First-principles data

SevenNet-0 (machine-learned potential) gives strontium orthoplumbate [Cmce, no. 64] an ω_max(Γ) of the simulation cell of 587.2 cm-1.
MGGAC predicts that Ca1 Cl6 Cs1 Sb1 [P312, no. 149] (+0.5% biaxial strain in the (0001) plane) has an E_onset (α = 10 μm⁻¹) of 4.189 eV, a reflectance at 589 nm of 7.685 %, a refractive index at a wavelength of 589 nm of 1.767, an extinction coefficient at 589 nm of 0.000, a refractive index at a wavelength of 193 nm of 2.029 and an extinction coefficient at 193 nm of 0.642.
WC predicts that vanadium(II) oxide [F-43m, no. 216] (remark: not the ground state; doubtful: it includes the strain energy of another functional's geometry) has an energy relative to the R-3m phase of 119.0 meV per atom.
mBJ predicts that C10H6Tl2F4N4 [C2/m, no. 12] has a computed bandgap of 2.89 eV.
PBEsol predicts that Hg3 Te5 Zn2 [I-4m2, no. 119] has a ΔEf of -0.23 eV/atom.
r2SCAN gives Li2MgI4 [P-1] an energy relative to the Cmmm ordering of 28.85 meV per atom.
PBEsol gives Mg2 Pb2 S1 Se3 [P4mm, no. 99] (-1.5% biaxial strain in the (110) plane) a volume of 23.4 Å³/atom.
r2SCAN gives Au1 F1 Pb1 Se1 [P4/nmm, no. 129] (on the lattice of AgPbSeF) a bulk modulus B of 66 GPa.
SevenNet-l3i5 (machine-learned potential) gives C1 N2 Pd1 [P63/mmc, no. 194] a bulk modulus B of 127 GPa.
HSE06 predicts that Ba1 Cu2 Ru3 [P6/mmm, no. 191] has a bulk modulus B of 138 GPa.
PET-OMat-S+D3(BJ) (machine-learned potential) gives Al2TeSe [P-6m2] a ΔEf of -0.44 eV/atom.
SevenNet-0 (machine-learned potential) gives Ta2 Ti1 W6 [P-31m, no. 162] a volume of 16.6 Å³/atom.
PBEsol gives Bi2 Sb1 Ti3 [Cmcm, no. 63] a softest optical mode frequency at q = 0 (negative if unstable) of 40.42 cm-1.
SevenNet-l3i5 (machine-learned potential) gives As1 Sb1 Y2 [R-3m, no. 166] a C44 of 50.79 GPa, a polycrystalline Poisson's ratio ν (Hill average) of 0.291, a polycrystalline P-wave velocity of 4.436 km/s, a polycrystalline transverse sound velocity of 2.409 km/s and an elastic-constant Debye temperature TD of 265.2 K.
LDA gives In3 Li1 P2 Te2 [P-4m2, no. 115] a bulk modulus B of 45 GPa.
r2SCAN predicts that Pt3PdCo4 [P4mm] has a net magnetization of 1.19 μB per atom.
LDA predicts that CoPd5 [P-62m] (spins 120° spiral) has a computed bandgap of 0.00 eV.
PBEsol gives Cu1 Li1 Rb1 Se2 [I-4m2, no. 119] a computed bandgap of 0.00 eV.
r2SCAN predicts that Ag2 Ni5 Sn1 [I4/mmm, no. 139] (remark: doubtful: it includes the strain energy of another functional's geometry) has a ΔEf of 0.11 eV/atom.
r2SCAN gives Cs2CeI6 [P-3m1] (remark: doubtful) a direction-averaged hole mass mh (harmonic mean) of 1.043 mₑ.
MACE-MPA-0 (machine-learned potential) gives Mn8 Re1 W3 [P3m1, no. 156] a ΔEf of -0.16 eV/atom.
MACE-MPA-0 (machine-learned potential) predicts that Cd3 I3 Sb1 [Pm, no. 6] has a bulk modulus B of 11 GPa.
HISS gives Cu2 Mn1 S4 Ti1 [Fmm2, no. 42] an average electron effective mass of 0.82 mₑ.
HSE06 predicts that As4 Cu2 Sr3 Zn2 [P-3m1, no. 164] (-1.2% biaxial strain in the (0001) plane) has a computed bandgap of 0.52 eV.